Compound; Space group; System; Method; Remark; Result
CuSn4; Ccce; +3% biaxial strain in the (010) plane; PBE; doubtful; density of states within about 0.2 eV of the Fermi energy 0.473 states/eV per atom
Pt2Ir2GeSi3; Pm; -; PBE; -; density of states within about 0.2 eV of the Fermi energy 0.137 states/eV per atom
NiFe; P-6m2; -0.8% uniaxial strain along [1-100]; PBEsol; doubtful; density of states within about 0.2 eV of the Fermi energy 0.872 states/eV per atom
MnTe; P63/mmc; +6.75% shear strain between [11-20] and [0001]; PBE; doubtful; density of states within about 0.2 eV of the Fermi energy 0.220 states/eV per atom
B4N3As; Pmm2; on the lattice of B4N3P; LDA; -; density of states within about 0.2 eV of the Fermi energy 0.058 states/eV per atom
CuCrTe2; P-4m2; -; PBEsol; -; "density of states within about 0.2 eV of the Fermi energy 0.484 states/eV per atom; Fermi-surface average of v_F 4.060 10⁵ m/s; spin polarization P close to the Fermi level 99.54 %; max. atomic spin moment m_s 3.149 μB"
Ni4GeSi3; Pm; +1% uniaxial strain along [010]; r2SCAN; -; density of states within about 0.2 eV of the Fermi energy 0.251 states/eV per atom
L12 Pt3Zn; -; -; PW91; -; density of states within about 0.2 eV of the Fermi energy 0.988 states/eV per atom